Computed values

## BiMgVO$_5$ in P2$_1$/c, substitutional N on the O site, Wyckoff position 4e at (0.3, 0.57, 0.83)
r2SCAN with HSE06 band edges results
transition level ε(2+/3+) measured from the VBM: 0.21 eV
transition level ε(2+/3+) measured down from the CBM: 4.19 eV
transition level ε(0/2+) measured from the VBM: 1.10 eV
transition level ε(0/2+) measured down from the CBM: 3.29 eV
transition level ε(-/0) measured from the VBM: 1.71 eV
transition level ε(-/0) measured down from the CBM: 2.68 eV

## hexagonal InGaO$_3$, substitutional N on the O site, at (0, 0, 0.25) on the 2b Wyckoff position
HSE06 results
transition level ε(2+/3+) measured from the VBM: 0.71 eV
transition level ε(2+/3+) measured down from the CBM: 2.56 eV
transition level ε(-/0) measured from the VBM: 2.73 eV
transition level ε(-/0) measured down from the CBM: 0.55 eV

## Cu$_2$Al$_2$Te$_3$Se in C2, substitutional Cr on the Cu site
r2SCAN+rVV10 with HSE06 band edges results
transition level ε(0/+) measured from the VBM: 0.58 eV
transition level ε(0/+) measured down from the CBM: 1.46 eV

## C$_{20}$H$_{14}$O$_2$ in P$\bar{1}$, substitutional S on the O site
DD-RSH-CAM results
remark: further charges may be stable
transition level ε(0/+) measured from the VBM: 0.94 eV
transition level ε(0/+) measured down from the CBM: 4.01 eV

## SrCaSn in Pnma, vacancy on the Sn sublattice
r2SCAN with HSE06 band edges results
remark: further charges may be stable
transition level ε(+/2+) measured from the VBM: 0.39 eV
transition level ε(+/2+) measured down from the CBM: 0.28 eV

## Hf$_3$O$_3$N$_2$ in Cmcm, substitutional C on the O site, 4c (0, 0.75, 0.25)
r2SCAN with HSE06 band edges results
remark: further charges may be stable
transition level ε(2+/4+) measured from the VBM: 1.55 eV
transition level ε(2+/4+) measured down from the CBM: 3.03 eV
transition level ε(2-/2+) measured from the VBM: 1.76 eV
transition level ε(2-/2+) measured down from the CBM: 2.82 eV

## BaRh$_2$Ge$_4$S$_6$ in Pbca, H interstitial
r2SCAN with HSE06 band edges results
remark: further charges may be stable
transition level ε(-/+) measured from the VBM: 1.40 eV
transition level ε(-/+) measured down from the CBM: 0.66 eV

## 2H delafossite CuAlO$_2$, substitutional Si on the Al site
HSE06 results
transition level ε(0/+) measured from the VBM: 3.37 eV
transition level ε(0/+) measured down from the CBM: 0.12 eV

## ZnInGaO$_4$ in R3m, substitutional Zr on the In site
HSE06 results
remark: further charges may be stable
transition level ε(0/+) measured from the VBM: 3.00 eV
transition level ε(0/+) measured down from the CBM: 0.03 eV

## AcScF$_6$ in R$\bar{3}$, vacancy on the F sublattice
r2SCAN with HSE06 band edges results
transition level ε(0/+) measured from the VBM: 7.26 eV
transition level ε(0/+) measured down from the CBM: 1.77 eV
transition level ε(-/0) measured from the VBM: 8.24 eV
transition level ε(-/0) measured down from the CBM: 0.79 eV

## Mg$_2$HgZnS$_4$ in I$\bar{4}$2m, substitutional N on the S site
HSE06 results
transition level ε(+/2+) measured from the VBM: 0.38 eV
transition level ε(+/2+) measured down from the CBM: 2.40 eV
transition level ε(-/+) measured from the VBM: 1.07 eV
transition level ε(-/+) measured down from the CBM: 1.72 eV

## HfZrO$_4$ in Pc, substitutional Ta on the Hf site adjacent to a vacancy on the O sublattice, long-range-ordered alloy
PBE0 results
remark: some electrons of Ta_Hf–v_O(-5) may be the host's own; Ta_Hf–v_O(-5) may not be converged
transition level ε(5-/3-) measured from the VBM: 5.92 eV

## Ca$_4$Al$_2$Si$_2$O$_{11}$ in C2, Al-on-Ca antisite, 4c (0.24, 0.51, 0.22)
r2SCAN with HSE06 band edges results
transition level ε(0/+) measured from the VBM: 5.15 eV
transition level ε(0/+) measured down from the CBM: 1.42 eV
transition level ε(-/0) measured from the VBM: 5.44 eV
transition level ε(-/0) measured down from the CBM: 1.13 eV

## ScTaO$_4$ in Pnc2, Ta-on-Sc antisite
r2SCAN with HSE06 band edges results
remark: further charges may be stable
transition level ε(+/2+) measured from the VBM: 4.31 eV
transition level ε(+/2+) measured down from the CBM: 0.93 eV
transition level ε(2-/-) measured from the VBM: 4.91 eV
transition level ε(2-/-) measured down from the CBM: 0.33 eV

## Mg3Al14O24 in Cm, interstitial H
r2SCAN with HSE06 band edges results
remark: further charges may be stable
transition level ε(-/+) measured from the VBM: 4.77 eV
transition level ε(-/+) measured down from the CBM: 1.67 eV

## Cu$_2$GaAlTe$_4$ in I$\bar{4}$, substitutional Mg on the Al site
r2SCAN+rVV10 with HSE06 band edges results
transition level ε(-/0) measured from the VBM: 0.04 eV
transition level ε(-/0) measured down from the CBM: 1.55 eV

## BaAl$_2$Sb$_2$O$_7$ in R32, vacancy on the O sublattice, Wyck. 18f, x/a = -0.0, y/b = 0.59, z/c = 0.07
DD-RSH-CAM results
transition level ε(+/2+) measured from the VBM: 2.73 eV
transition level ε(+/2+) measured down from the CBM: 3.06 eV
transition level ε(0/+) measured from the VBM: 2.74 eV
transition level ε(0/+) measured down from the CBM: 3.05 eV
transition level ε(-/0) measured from the VBM: 5.49 eV
transition level ε(-/0) measured down from the CBM: 0.30 eV

## AgScS$_2$ in P$\bar{3}$m1, substitutional Zr on the Sc site
r2SCAN with HSE06 band edges results
remark: further charges may be stable
transition level ε(0/+) measured from the VBM: 1.92 eV
transition level ε(0/+) measured down from the CBM: 0.01 eV

## alpha-Al$_2$O$_3$ in R$\bar{3}$c, substitutional Hf on the Al site adjacent to substitutional La on the Al site
r2SCAN results
remark: Hf_Al–La_Al(+3) may not be converged
transition level ε(2+/3+) measured from the VBM: -0.48 eV

## TaRuSb in F$\bar{4}$3m, substitutional Se on the Sb site
r2SCAN with HSE06 band edges results
remark: further charges may be stable
transition level ε(0/+) measured from the VBM: 1.29 eV
transition level ε(0/+) measured down from the CBM: 0.01 eV

## Hf2ON2 in P1, Si on N's site, site 1a at 0.74 0.49 0.95
r2SCAN with HSE06 band edges results
remark: further charges may be stable
transition level ε(+/3+) measured from the VBM: 1.57 eV
transition level ε(+/3+) measured down from the CBM: 1.59 eV
transition level ε(0/+) measured from the VBM: 2.78 eV
transition level ε(0/+) measured down from the CBM: 0.38 eV
transition level ε(-/0) measured from the VBM: 2.97 eV
transition level ε(-/0) measured down from the CBM: 0.19 eV

## wurtzite AlN in P63mc, C on N's site next to a vacancy of N
HSE06 results
transition level ε(2+/3+) measured from the VBM: 0.13 eV
transition level ε(2+/3+) measured down from the CBM: 5.46 eV
transition level ε(+/2+) measured from the VBM: 1.43 eV
transition level ε(+/2+) measured down from the CBM: 4.17 eV
transition level ε(0/+) measured from the VBM: 1.50 eV
transition level ε(0/+) measured down from the CBM: 4.10 eV

## brownmillerite-type Ca$_2$Al$_2$O$_5$, Ca-on-Al antisite, 4a (0, 0, 0.49)
HSE06 results
remark: further charges may be stable
transition level ε(-/0) measured from the VBM: 0.61 eV
transition level ε(-/0) measured down from the CBM: 4.74 eV

## C$_{21}$H$_{14}$BrClN$_2$ in P$\bar{1}$, vacancy on the H sublattice, atomic position 2i: 0.3, 0.9, 0.09
HSE06 results
remark: further charges may be stable
transition level ε(0/+) measured from the VBM: 0.78 eV
transition level ε(0/+) measured down from the CBM: 3.23 eV
transition level ε(-/0) measured from the VBM: 3.23 eV
transition level ε(-/0) measured down from the CBM: 0.79 eV

## GeSb$_2$Te$_4$ in R3m, substitutional Ga on the Ge site
HSE06 results
transition level ε(-/0) measured from the VBM: 0.00 eV
transition level ε(-/0) measured down from the CBM: 0.40 eV

## BaNbSbO$_6$ in P$\bar{3}$1c, substitutional K on the Ba site
r2SCAN with HSE06 band edges results
transition level ε(-/0) measured from the VBM: 0.96 eV
transition level ε(-/0) measured down from the CBM: 3.25 eV

## Zn2Sn2As3N in C2, O on N's site
r2SCAN with HSE06 band edges results
transition level ε(0/+) measured from the VBM: 0.28 eV
transition level ε(0/+) measured down from the CBM: 0.00 eV

## Na$_2$BeSiO$_4$ in P2$_1$/c, H interstitial
HSE06 results
transition level ε(-/+) measured from the VBM: 4.72 eV
transition level ε(-/+) measured down from the CBM: 1.80 eV

## Sr$_6$YAl(BO$_3$)$_6$ in R$\bar{3}$, substitutional Be on the B site
HSE06 results
remark: further charges may be stable
transition level ε(-/+) measured from the VBM: 1.35 eV
transition level ε(-/+) measured down from the CBM: 5.47 eV

## β-Si3N4 in P63/m, C on N's site next to Ge on Si's site
PBE0 results
remark: some electrons of C_N–Ge_Si(-3) may be the host's own
transition level ε(3-/-) measured from the VBM: 5.75 eV

## BiInTeS$_2$ in P2$_1$/m, substitutional F on the Te site
r2SCAN+rVV10 with HSE06 band edges results
transition level ε(-/+) measured from the VBM: 1.19 eV
transition level ε(-/+) measured down from the CBM: 0.42 eV

## 4M-YSeF, H interstitial
DD-RSH-CAM results
transition level ε(-/+) measured from the VBM: 2.23 eV
transition level ε(-/+) measured down from the CBM: 1.48 eV